Calculated properties

Crystal & Symmetry & System & Theory & Remark & Result & experimental value \\
\hline
Sn2NaAgI6 & R3 & - & HSE06 & - & lowest zone-center optical phonon frequency (negative if imaginary) 12.89 cm^-1 & - \\
SrBaKRbBr6 & R3 & - & PBEsol & - & heat of formation -2.1 eV per atom & - \\
Nb2FePtSn2 & I-42d & -1.5% biaxial strain in the (100) plane & r2SCANh & - & calculated band gap 1.1 eV & - \\
cesium hexafluorotitanate & Fm-3m & - & B3PW91 & - & calculated Eg (direct) 7.519 eV; median optical excitation energy 15.46 eV & - \\
Pt2ZrSr & P4/mmm & - & HSE06 & - & mean atomic volume 22 Å3/atom & - \\
HgCd5Se6 & P3m1 & - & LDA & - & mean atomic volume 28 Å3/atom & - \\
NaMoCl6 & R-3 & +3% uniaxial strain along [0001] & PBEsol+DMFT & - & largest screened d-shell local moment in the paramagnetic phase 0.911 μB; largest instantaneous d-shell magnetic moment 1.815 μB; QP mass enhancement 1.766 & - \\
WZnBa2Se6 & Fm-3m & - & r2SCAN & - & density 6.312 g/cm^3; mean nearest-neighbor separation 2.732 Å; unit-cell parameter a 10.16 Å; average Se-site bond length (2 nearest neighbors) 2.541 Å & - \\
NbIn3 & I4/mmm & - & PBEsol & - & density of states within about 0.2 eV of the Fermi energy 0.223 states/eV per atom; avg. Fermi velocity vF 2.984 10⁵ m/s; Voigt–Reuss–Hill shear modulus 61.62 GPa; isotropic Young's modulus in the Voigt–Reuss–Hill (VRH) scheme 154.6 GPa; single-crystal elastic constant C11 176.5 GPa; single-crystal elastic constant C12 94.64 GPa & - \\
Bi2SrO6 & P-31m & at 9 GPa & PBEsol & - & calculated band gap 1.4 eV & Bi2SrO6 (PbSb2O6 type, P-31m) at ambient pressure: band gap = 1.93 eV \\
3R β-CuCNS & R3m & - & RPA@r2SCAN & - & heat of formation 0.1 eV per atom & - \\
ZnAu2Y3 & P4/mmm & - & r2SCAN & - & ρλ product along [001] 15.64 10⁻¹⁶ Ω m² & - \\
Al2GaPt & Cmcm & - & PBEsol & - & calculated band gap 0.0 eV & - \\
Ga4P2AsSb & P3m1 & -2% uniaxial strain along [1-100] & PET-OMat-S (machine-learned potential) & - & lowest zone-center optical phonon frequency (negative if imaginary) 37.89 cm^-1 & - \\
ZrInSe & P4/nmm & - & PBEsol & without LO-TO splitting & maximum zone-center phonon frequency (no LO-TO splitting) 221 cm^-1 & - \\
SnAg2MgSe4 & P-42m & on the lattice of MgAg2SnS4 & r2SCAN & without LO-TO splitting & maximum zone-center phonon frequency (no LO-TO splitting) 359 cm^-1 & - \\
sinoite (disilicon dinitride oxide) & - & -1.5% uniaxial strain along [001], other dimensions held & r2SCAN & - & calculated band gap 5.8 eV & - \\
MgSb2O6 & P-31m & - & r2SCAN & - & electron effective mass m* 0.33 m_e & - \\
Ti2CSb & P6_3/mmc & - & HSE06 & - & lowest zone-center optical phonon frequency (negative if imaginary) 82.88 cm^-1 & - \\
GaZnY & P6_3mc & at 8 GPa & HSE12 & - & calculated band gap 0.0 eV & - \\
ScInLi2Se3S & P1 & - & HSE06 & - & calculated band gap 3.2 eV & - \\
Ti3Ta2Ge & R-3m & - & r2SCAN & - & calculated band gap 0.0 eV & - \\
SrGe2S3 & P-3m1 & - & optB88-vdW & - & heat of formation -1.0 eV per atom & - \\
Ti3STe5 & P3m1 & - & HISS & - & density of states within about 0.2 eV of the Fermi energy 0.238 states/eV per atom & - \\